Task: estimate the r2SCAN meta-GGA result for 6R-TaSe2 [R3m, rhombohedral].
Answer: D(E) averaged from about 0.4 eV below to about 0.4 eV above E_F 0.528 states/eV per atom

Q: What does GGA-PBEsol give for orthorhombic Au2 Se4 Sn1 Sr1(010) surface [I222, orthorhombic] (slab thickness = 19.7 Å)?
A: The IP is 4.96 eV.

Q: What does HSE06 hybrid DFT give for a F atom occupying an O lattice site (4-fold site) in rhombohedral Na2 O6 Si1 Te1 [R3, rhombohedral] (1 in every 24 substituted)?
A: The calculated width of the largest electronic gap close to E_F is 2.058 eV, the calculated gap between the highest occupied and lowest unoccupied levels is 1.679 eV, the total spin moment per cell is 1 μ_B and the largest atomic spin magnetic moment is 0.183 μ_B.

Q: What does GW (G0W0 from r2SCAN) give for PbFI [P4/nmm]?
A: The calculated minimum vertical band gap is 2.943 eV.

Q: What does r2SCAN meta-GGA give for a Ge atom occupying an Au lattice site in monoclinic Au1 O4 P1 [C2/c, monoclinic] (1 in every 6 substituted)?
A: The total spin moment per cell is 1 μ_B and the largest atomic spin magnetic moment is 0.572 μ_B.

Q: What does HSE06 hybrid DFT give for orthorhombic Bi2 O2 S1(100) surface [Pnnm, orthorhombic] (slab thickness = 7.6 Å)?
A: The calculated bandgap energy is 2.49 eV.

Task: estimate the Stillinger-Weber (force field) result for the (11-20) surface of Hg2Zn3Se2Te3 [R3m] (8.6 Å film).
Answer: γ_surf 0.65 J/m^2

Task: estimate the OFR2 result for tetragonal Ag1 In2 Pd2 Sc1 [I4mm, tetragonal] (remark: doubtful: it includes the strain energy of another functional's geometry).
Answer: ΔH_f -0.50 eV atom⁻¹

Task: estimate the r2SCAN meta-GGA result for Te substituting for Sb (site 2 of 4) in In5AlAs2Sb4 [P1] (1 in 12) (remark: doubtful: the k-mesh, or the interpolation on it, may be too coarse).
Answer: substitution energy -0.09 eV

Task: estimate the r2SCAN meta-GGA result for trigonal I9 Ni2 Pt1 [P3, trigonal].
Answer: D(E) averaged from about 0.4 eV below to about 0.4 eV above E_F 0.671 states/eV per atom, near-E_F spin polarization 1.45 % and largest atomic spin magnetic moment 1.250 μ_B

Task: estimate the HSE06 hybrid DFT result for a C atom occupying a N lattice site in monoclinic Al1 Ga1 N1 Sb1 [Cc, monoclinic] (1 in every 8 substituted).
Answer: calculated width of the largest electronic gap close to E_F 0.923 eV and calculated gap between the highest occupied and lowest unoccupied levels 0.000 eV

Task: estimate the HSE06 hybrid DFT result for Ba2GeO2Te2 [P21/m].
Answer: calculated width of the largest electronic gap close to E_F 1.772 eV and calculated gap between the highest occupied and lowest unoccupied levels 1.772 eV

Q: What does r2SCAN+SOC give for the (101) surface of Zr2TiZn3 [P4/mmm] (6.1 Å film)?
A: The work function is 3.79 eV.

Task: estimate the r2SCAN+SOC result for cubic B1 Ir6 Sc2(111) surface [Fm-3m, cubic] (slab thickness = 13.8 Å).
Answer: γ_surf 2.55 J/m^2

Q: What does rVV10 give for Hf2ZrS4Se2 [C2]?
A: The bulk modulus B is 37 GPa.

Task: estimate the rVV10 result for Br substituting for S (site 3 of 4) in PbSn3S4 [Pm] (1 in 16).
Answer: substitution energy 0.24 eV

Task: estimate the PET-OMat-S (machine-learned potential) result for orthorhombic Fe2 Pb2 Sn1 V1 [Amm2, orthorhombic].
Answer: aggregate shear-wave velocity V_S 2.338 km s⁻¹ and Θ_D (elastic) 283.9 K

Q: What does PET-OMat-S (machine-learned potential) give for trigonal Al2 As2 B1 P1(11-20) surface [P3m1, trigonal] (slab thickness = 5.6 Å)?
A: The γ_surf is 0.34 J/m^2.

Q: What does GGA-PBEsol give for a Cd atom occupying an Ag lattice site in monoclinic Ag1 Pd3 Zn1 [C2/m, monoclinic] (1 in every 6 substituted)?
A: The D(E) averaged from about 0.4 eV below to about 0.4 eV above E_F is 0.458 states/eV per atom.

Q: What does HSE06 hybrid DFT give for a neutral vacant Te site in rhombohedral C1 S3 Te3 Y8 [R-3m, rhombohedral] (calculated in a cell of 30 atoms)?
A: The D(E) averaged from about 0.4 eV below to about 0.4 eV above E_F is 0.399 states/eV per atom.

Q: What does HSE06 hybrid DFT give for Re substituting for V in HfV2O7 [Pa-3] (1 in 8)?
A: The unit cell dimension a is 8.907 Å, the average of the 4 shortest interatomic distances from the doping site is 1.797 Å and the change in average atomic volume is 1.421 %.

Q: What does SevenNet-0 (machine-learned potential) give for orthorhombic Ga1 Sb3 Sn1 Zn1 [Imm2, orthorhombic]?
A: The V/N is 32.0 Å3/atom.

Task: estimate the GGA-PBEsol result for tetragonal C4 Ta2 Ti1 W1(100) surface [I-4m2, tetragonal] (slab thickness = 11.0 Å).
Answer: γ_surf 1.70 J/m^2

Task: estimate the r2SCAN meta-GGA result for the (100) surface of HfCrSi [Pnma] (13.3 Å film) (remark: doubtful).
Answer: γ_surf 2.58 J/m^2

Task: estimate the r2SCAN meta-GGA result for a Cu atom occupying a Fe lattice site in tetragonal Al1 Fe2 Si1 [P4/mmm, tetragonal] (1 in every 16 substituted).
Answer: unit cell dimension a 2.784 Å, lattice parameter c 5.596 Å, average of the 14 shortest interatomic distances from the doping site 2.608 Å and change in average atomic volume 0.719 %

Q: What does HSE06 hybrid DFT give for monoclinic Cl1 Cs1 H1 O1 Rb1 [Cm, monoclinic]?
A: The V/N is 27.7 Å3/atom.

Q: What does HISS give for cubic Ag1 Ga1 Sc2 [Fm-3m, cubic]?
A: The D(E) averaged from about 0.4 eV below to about 0.4 eV above E_F is 0.420 states/eV per atom.

Task: estimate the SG4 result for cubic Al1 Nb1 Ni1 Ru1(110) surface [F-43m, cubic] (slab thickness = 6.4 Å).
Answer: γ_surf 2.19 J/m^2

Task: estimate the optB88-vdW result for the (10-10) surface of Au5Cu [P-62m] (8.5 Å film).
Answer: work function 5.40 eV

Task: estimate the DFT-LDA result for a neutral vacant Nb site in monoclinic Br1 Cl2 Nb1 O1 [C2, monoclinic] (30-atom supercell, referenced to the pure elements) (remark: doubtful: it includes the strain energy of another functional's geometry).
Answer: energy of formation 10.22 eV

Q: What does MACE-MPA-0 (machine-learned potential) give for a neutral Ta-on-V antisite in Ta2V3Mo [R-3m] (24-atom cell, from the pure elements)?
A: The energy of formation is 0.65 eV.

Q: What does r2SCAN meta-GGA give for a neutral Mg-on-Pt antisite in MgHfPt2Sb2 [Fdd2] (24-atom cell, from the pure elements)?
A: The energy of formation is 4.61 eV.